ZnO, substitutional N impurity at the O site adjacent to a substitutional N impurity at the O site, charge -1, Cs symmetry
functional: PBEsol at r2SCAN's lattice
average N–Zn bond length (4 bonds) for the defect N atom closer to its nearest Zn: 1.930 Å
average distance to 4 neighbouring Zn atoms from the defect N whose closest Zn is further away: 1.926 Å